DFT results

At the r2SCAN level, hexagonal Ta2Pt6Si (space group P-6) (remark: doubtful: it includes the strain energy of another functional's geometry) shows an E_f of -0.51 eV/atom.

At the PET-OMAD-S (machine-learned potential) level, orthorhombic ordered PdPtCd4Mg1.5Zn0.5 (space group Fmm2) shows an E_f of -0.27 eV/atom.

According to PBE, tetragonal PbCsBr2Cl (space group P4/mmm) (remark: doubtful: it includes the strain energy of another functional's geometry) has an E_f of -1.45 eV/atom.

According to LDA, monoclinic ordered YSc0.5Al1.5N3 (space group C2/m) has an E_f of -1.66 eV/atom.